With r2SCAN, quasi-harmonic to first order, we obtain for Ba24Zr3RuO31S (space group P4mm, #99) a direction-averaged linear expansion coefficient α_L(300 K) computed with the r2SCAN functional of 12.2 ×10⁻⁶ K⁻¹, an average linear thermal expansion coefficient from 300 to 1000 K calculated with r2SCAN of 12.9 ×10⁻⁶ K⁻¹, a r2SCAN-calculated mean Grüneisen constant at 300 K of 1.51 and an isochoric temperature derivative of pressure at 300 K from r2SCAN of 2.68 MPa/K.